Calculated properties

crystal, space group, theory, result
Mg4Pd4Pt5, I4/m, r2SCAN, 400–700 nm absorption cross section per volume of a sphere in water in the small-particle limit 17 μm²/μm³; 700–1350 nm absorption cross section per volume of a sphere in water in the small-particle limit 3.8 μm²/μm³
Ag3GeSe2S2, "C2, No. 5", r2SCAN, "Re ε_r at 633 nm wavelength 5.0; optical dielectric constant (imaginary part, 633 nm) 0.90"